Formula & System & Method & Remark & Result \\
\hline
reaction H$_{2}$* + O* → OH* + H* on Mo(110) precovered with 8.0 O per nm² & 1.12 nm² cell & r²SCAN+rVV10//rev-vdW-DF2 & the same calculation in rev-vdW-DF2 missed its lab check on clean surfaces' barriers; the layer rearranges into a higher form than its reference, and a lower one may exist & activation barrier from the separately adsorbed reactants 0.77 eV; reverse activation barrier from the separately adsorbed products 1.11 eV \\
reaction CH$_{3}$C(O)CC(CH$_{2}$)O* + O* → CH$_{3}$C(O)CC(CH)O* + OH* on the Ir(211) surface & - & r²SCAN+rVV10//rev-vdW-DF2 & the same calculation in rev-vdW-DF2 missed its lab check & activation barrier from the separately adsorbed reactants 1.65 eV \\